Simulation summary

Task: estimate the PBEsol result for Y2TaCo2 [Immm] (+1.5% biaxial strain in the (001) plane).
Answer: N(E) within ~0.2 eV of E_F 0.895 states/eV per atom, strain-induced change in total energy 5.496 meV atom⁻¹ and mean biaxial stress (tension positive) 3.184 GPa